| Formula | Symmetry | Case | Functional | Remark | Result |
|---|---|---|---|---|---|
| Rh2PtInB | P4/mmm | in the Rh2NiInB lattice | LDA | doubtful: the average over energy may be far from the value at the Fermi level itself, and can even change the other way | density of states within about 0.2 eV of the Fermi energy 0.211 states/eV per atom |
| LuAuGe | P63mc | -1% uniaxial strain along [1-100] | optB88-vdW | - | density of states within about 0.2 eV of the Fermi energy 0.189 states/eV per atom |
| ZrGe | P63/mmc | - | HSE | - | density of states within about 0.2 eV of the Fermi energy 0.120 states/eV per atom |
| Sc2PC | R-3m | in the Sc2PO lattice | N12 | - | density of states within about 0.2 eV of the Fermi energy 0.508 states/eV per atom; Fermi velocity averaged over the Fermi surface 5.138 10⁵ m/s; unscreened plasma energy averaged over polarisation directions 5.381 eV; basal-plane Drude plasma energy ħω_p 5.576 eV; unscreened plasma frequency along c 4.967 eV; mean ρ0 × λ over crystal directions 9.797 10⁻¹⁶ Ω m² |
| MoRh | P2/m | in the NbRh lattice | HSE | - | density of states within about 0.2 eV of the Fermi energy 0.622 states/eV per atom |
| Sc2ZnAl3 | R-3m | -0.75% isotropic strain within the (0001) plane | r²SCAN | - | density of states within about 0.2 eV of the Fermi energy 0.651 states/eV per atom; strain energy Es 1.352 meV atom⁻¹; average of the two in-plane principal stresses (tension taken as positive) -1.722 GPa |
| La3AlO | Pm-3m | +2.25% shear strain between [110] and [001] | mBEEF | - | density of states within about 0.2 eV of the Fermi energy 0.621 states/eV per atom; strain energy Es 1.218 meV atom⁻¹; shearing stress 0.729 GPa |
| Zr2AuAg | I4/mmm | - | HSE | - | density of states within about 0.2 eV of the Fermi energy 0.900 states/eV per atom; Fermi velocity averaged over the Fermi surface 5.531 10⁵ m/s |
| A15 Nb3Au | - | - | r²SCAN | - | density of states within about 0.2 eV of the Fermi energy 1.432 states/eV per atom; arithmetic mean of the Voigt and Reuss shear moduli 66.10 GPa; polycrystalline Young's modulus (Hill) 178.1 GPa; C11 355.4 GPa; C12 113.6 GPa; C44 43.06 GPa |
| Zr2BiSb | R3m | -0.75% [0001] uniaxial strain | r2SCAN+SOC | - | density of states within about 0.2 eV of the Fermi energy 0.288 states/eV per atom; Fermi velocity averaged over the Fermi surface 2.821 10⁵ m/s |
| Ti4AuIn3 | P4/mmm | - | GGA-PBEsol | - | density of states within about 0.2 eV of the Fermi energy 0.874 states/eV per atom |
| VNb2 | P-3m1 | - | optB88-vdW | - | density of states within about 0.2 eV of the Fermi energy 1.676 states/eV per atom |